{"formula": "a shorted capacitor of tetragonal (P4mm) PbTiO3 (001) between RuO2-ended SrRuO3(001) electrodes", "case": "17 cation planes thick, ending in PbO, cubic perovskite SrRuO3 strained to fit the film, abrupt single-domain model, with Ca in place of all the outermost cations at its top interface, polarized away from the top interface, at the interface that the polarization points away from", "xc": "r²SCAN+rVV10", "remark": "not checked against measurements", "2D density of Ca(film)···Sr(electrode) close contacts [per nm²]": 6.6, "smallest interatomic separation between film-side Ca and electrode-side Sr [Å]": 4.24, "avg. contact length, film Ca to electrode Sr [Å]": 4.24}